Calculated properties

Calculations on AgNiAl intermetallic [No. 160] with SevenNet-l3i5 (machine-learned potential) yield a bulk modulus of 121 GPa.
With r2SCAN+SOC, we obtain for LuIn3 intermetallic [No. 221] a bulk modulus of 62 GPa.
Calculations on Ba2TiSnO6 (barium titanium tin oxide) [No. 225] (-0.8% biaxial strain in the (001) plane) with GGA-PBEsol yield a volume of 13.1 Å³ per atom.
With MS2, we obtain for Ge3SSeTe [No. 156] a calculated smallest direct gap of 0.471 eV.
Calculations on Zn5Sn intermetallic [No. 155] (at 10 GPa) with GGA-PBEsol yield a density of states within about 0.2 eV of the Fermi level of 0.307 states/eV per atom.
With GGA-PBEsol, we obtain for CrNiSe2 (chromium nickel selenide) [No. 164] (+1.6% uniaxial strain along [1-100], other dimensions held) a density of states within about 0.2 eV of the Fermi level of 0.650 states/eV per atom, a spin polarisation near the Fermi level of 53.09 %, a largest spin moment on one atom of 2.636 μB, an energy relative to the unstrained cell of 1.896 meV/atom and a uniaxial stress, positive in tension of 2.315 GPa.
With PET-MAD-S 1.6+D3(BJ) (machine-learned potential), we obtain for Ru4Ge3Si [No. 146] (-1% biaxial strain in the (0001) plane) a volume of 13.7 Å³ per atom.
Calculations on Nd2Cr2GeS8 [No. 36] with GGA-PBE yield a volume of 21.3 Å³ per atom.